LDA run on HfTa2ZrSi4 (space group Pmm2) finished: density of states within about 0.2 eV of the Fermi level = 0.441 states/eV per atom
PW91 run on CdMn₄S₅ (space group R3̄m), +1.5% biaxial strain in the (0001) plane finished: density of states within about 0.2 eV of the Fermi level = 0.449 states/eV per atom, spin polarisation near the Fermi level = -9.27 %, largest spin moment on one atom = 4.281 μB